Computed values

Formula; System; Method; Remark; Result
additional ruthenium atom in the amorphous Si2N2O matrix; averaged over the lowest-energy site in each cell; DD-PBE0 on r²SCAN geometries; "not checked against measurements; a learned potential made the glass; the guest binds to a flaw of the glass in some cells"; "(3+/2+) defect level above the top of the valence band 0.12 eV; (2+/+) defect level above the top of the valence band 1.62 eV; (+/0) defect level above the top of the valence band 2.17 eV; acceptor ionization energy (0/-) 3.17 eV"
corundum (aluminum oxide); Br substituting for O, M_tot = 0 μ_B at q = +1, M_tot = 1 μ_B at q = 0; r²SCAN; "one charge is never the lowest (negative U); one charge would lose its carrier to a band; this method missed its lab check"; "(+/0) defect level above the top of the valence band 7.20 eV; donor ionization energy (+/0) -0.05 eV"